Computed values

intermetallic TaRhCuGa (F$\bar{4}$3m), neutral tantalum on the gallium site, periodic cell with 32 atoms by PBEsol+DMFT → largest lasting moment of a d shell in the paramagnet 0.059 μB, largest instantaneous moment of a d shell 1.245 μB
LaRh2CoB (P4/mmm), neutral Rh vacancy, 30-atom cell by PBEsol+DMFT → largest lasting moment of a d shell in the paramagnet 0.753 μB, largest instantaneous moment of a d shell 1.520 μB
L21 Co$_{2}$MnGe, iridium substitutional on manganese, x_Ir = 12.5% by PBEsol+DMFT → largest lasting moment of a d shell in the paramagnet 3.392 μB, largest instantaneous moment of a d shell 3.574 μB
tantalum nickel phosphide (TaNi$_{4}$P$_{2}$) (P4$_{2}$/mnm) by PBEsol+DMFT → largest lasting moment of a d shell in the paramagnet 0.068 μB, largest instantaneous moment of a d shell 0.984 μB, mass enhancement of the quasiparticles 1.228
strontium iridium cobalt silicide (SrIrCoSi$_{2}$) (I$\bar{4}$m2) by PBEsol+DMFT → largest lasting moment of a d shell in the paramagnet 0.101 μB, largest instantaneous moment of a d shell 1.366 μB, mass enhancement of the quasiparticles 1.140
barium vanadium oxide (Ba$_{2}$V$_{2}$O$_{5}$) (P4/mmm) by PBEsol+DMFT → largest lasting moment of a d shell in the paramagnet 1.295 μB, largest instantaneous moment of a d shell 1.968 μB
Fe3Ir8 (C2/m), (100) surface, 4.1 Å film by PBEsol+DMFT → largest lasting moment of a d shell in the paramagnet 2.221 μB, largest instantaneous moment of a d shell 2.595 μB
intermetallic CrW$_{5}$Pt$_{2}$ (P$\bar{4}$m2) by PBEsol+DMFT → largest lasting moment of a d shell in the paramagnet 0.889 μB, largest instantaneous moment of a d shell 2.184 μB, mass enhancement of the quasiparticles 1.290
MnRbO$_{6}$I (P312), neutral missing oxygen atom, periodic cell with 27 atoms by PBEsol+DMFT → largest lasting moment of a d shell in the paramagnet 2.957 μB, largest instantaneous moment of a d shell 3.162 μB
RuBaO$_{4}$F (C2/m), osmium substitutional on ruthenium, 1 of 4 replaced by PBEsol+DMFT → largest lasting moment of a d shell in the paramagnet 0.919 μB, largest instantaneous moment of a d shell 1.796 μB
intermetallic ZrNbMn$_{2}$ (Fm$\bar{3}$m), tungsten substitutional on niobium, 1 of 8 replaced by PBEsol+DMFT → largest lasting moment of a d shell in the paramagnet 0.366 μB, largest instantaneous moment of a d shell 1.932 μB
MnCaOS (Cmc2$_{1}$) by PBEsol+DMFT (remark: not the ground state) → largest lasting moment of a d shell in the paramagnet 4.786 μB, largest instantaneous moment of a d shell 4.809 μB
intermetallic Hf$_{2}$FeCu (Fm$\bar{3}$m), neutral copper on the hafnium site, periodic cell with 32 atoms by PBEsol+DMFT → largest lasting moment of a d shell in the paramagnet 0.416 μB, largest instantaneous moment of a d shell 1.777 μB
TiTa2Si2 (P4/mbm) by PBEsol+DMFT → largest lasting moment of a d shell in the paramagnet 0.081 μB, largest instantaneous moment of a d shell 1.592 μB, mass enhancement of the quasiparticles 1.071
intermetallic CoPd (R$\bar{3}$m) by PBEsol+DMFT → largest lasting moment of a d shell in the paramagnet 1.320 μB, largest instantaneous moment of a d shell 1.829 μB, mass enhancement of the quasiparticles 2.880
Zn2Cu3NiSe8 (Imm2) by PBEsol+DMFT → largest lasting moment of a d shell in the paramagnet 0.180 μB, largest instantaneous moment of a d shell 1.131 μB, mass enhancement of the quasiparticles 1.088
FePd2Cu (P4/mmm), neutral O interstitial, 32-atom cell by PBEsol+DMFT → largest lasting moment of a d shell in the paramagnet 2.797 μB, largest instantaneous moment of a d shell 2.935 μB
intermetallic Ru$_{5}$Co$_{2}$ (R$\bar{3}$m) by PBEsol+DMFT → largest lasting moment of a d shell in the paramagnet 0.757 μB, largest instantaneous moment of a d shell 1.659 μB, mass enhancement of the quasiparticles 1.698
intermetallic CoCuIn$_{3}$(11$\bar{2}$0) (P3m1), film thickness 4.4 Å by PBEsol+DMFT → largest lasting moment of a d shell in the paramagnet 0.610 μB, largest instantaneous moment of a d shell 1.478 μB, mass enhancement of the quasiparticles 1.657
h-lithium manganese borate, zinc substitutional on lithium, 1 of 6 replaced by PBEsol+DMFT (remark: not the ground state) → largest lasting moment of a d shell in the paramagnet 4.856 μB, largest instantaneous moment of a d shell 4.870 μB
HfVBi (I4/mmm) by PBEsol+DMFT → largest lasting moment of a d shell in the paramagnet 0.844 μB, largest instantaneous moment of a d shell 1.962 μB, mass enhancement of the quasiparticles 1.996
LuCu2O4 (I41/a) by PBEsol+DMFT → largest lasting moment of a d shell in the paramagnet 0.331 μB, largest instantaneous moment of a d shell 0.862 μB
intermetallic CrCo$_{3}$ (I4/mmm) by PBEsol+DMFT → largest lasting moment of a d shell in the paramagnet 0.469 μB, largest instantaneous moment of a d shell 2.070 μB, mass enhancement of the quasiparticles 1.638
FeOs2RuAl8 (Pm) by PBEsol+DMFT → largest lasting moment of a d shell in the paramagnet 0.672 μB, largest instantaneous moment of a d shell 1.777 μB, mass enhancement of the quasiparticles 1.466